Compound; Space group; Case; Functional; Remark; Specific surface energy [J m-2]
BaAuH; #194; (21-31) slab; r2SCAN+rVV10; -; 0.6
RhSn2; #140; (110) slab; DFT-r2SCAN; -; 0.9
Li7O2I3; #139; (001) slab; r2SCAN+D4; -; 0.1
α-YSF; -; (001) slab; DFT-r2SCAN; -; 0.5
CsCl-type YAu; -; (111) slab; DFT-PBE; -; 1.1
Rh2B; I4/mcm; (100) surface; DFT-PBE; perhaps lowered by a distortion; 1.7
Ga5Al(BO3)6; #147; (10-12) slab; DFT-r2SCAN; -; 1.1
BaAcAg2; #11; (101) slab; DFT-r2SCAN; -; 0.6
WB4; #194; (10-10) slab; DFT-r2SCAN; -; 3.0
RaNi12B6; #36; (110) slab, NSP calculation; DFT-r2SCAN; -; 1.9
HfMoGe; Pnma; (101) surface; DFT-r2SCAN; -; 2.2
Ba3ScTe2S3; #193; (21-30) slab; r2SCAN+rVV10; -; 0.7
Li3LaSb2; #164; (0001) slab; DFT-r2SCAN; -; 0.5
Ba2Cu3Si; P6/mmm; (11-21) surface; DFT-r2SCAN; -; 0.7
ZrNbGe; #62; (111) slab; DFT-r2SCAN; -; 2.3
AcAlSi; #12; (112) slab; DFT-r2SCAN; -; 0.9
NbSiAs2Te; #156; (0001) slab; r2SCAN+rVV10; -; 0.2
PdAl12; Cmmm; (151) surface; DFT-r2SCAN; -; 1.0
B2 ScCu; -; (111) slab; DFT-r2SCAN; -; 1.6
HgInAsSe; #160; (10-11) slab; DFT-PBE; -; 0.4
CuZn3Po4; #215; (110) slab; r2SCAN+rVV10; -; 0.4
fluorite-type LaH2; -; (111) slab; r2SCAN+rVV10; -; 0.8
BaPd5; #191; (11-21) slab; DFT-PBE; -; 1.1
PoOI2; #11; (102) slab; r2SCAN+rVV10; -; 0.2
SnS2; #137; (001) slab; r2SCAN+rVV10; -; 0.1
NaAlSi; P4/nmm; (001) surface; DFT-r2SCAN; -; 0.3
FeSi2; Fm-3m; (110) surface; DFT-PBE; -; 1.2
BaNiPb3; #107; (112) slab, NSP calculation; r2SCAN+rVV10; -; 0.7
Ba3Al2Ge2; #71; (010) slab; r2SCAN+rVV10; -; 0.4
MgAu3; #194; (0001) slab; DFT-r2SCAN; -; 0.9
ThSiSe; #139; (001) slab; r2SCAN+rVV10; -; 0.5
K3W2Co4As6; #12; (001) slab; DFT-r2SCAN; -; 0.5